[rev-vdW-DF2] Pt₃TeSe₃S₂ in Cm: cell volume per atom = 21 Å^3/atom
[r2SCAN+SOC] TaTi in P4/nmm: cell volume per atom = 18 Å^3/atom
[EAM (force field)] Pd4CuAg in P-1: cell volume per atom = 15 Å^3/atom
[LDA] Pb2Sb2O4ICl in Amm2: cell volume per atom = 19 Å^3/atom
[r2SCAN] Pd₄PtFe₅ in P4/mmm: cell volume per atom = 14 Å^3/atom
[LDA] ZrSc₂S in C2/m: cell volume per atom = 20 Å^3/atom
[HSE06] FeSbO₄ in Cmmm: cell volume per atom = 11 Å^3/atom
[r2SCAN] La2Ir2RhHg in C2/m: cell volume per atom = 20 Å^3/atom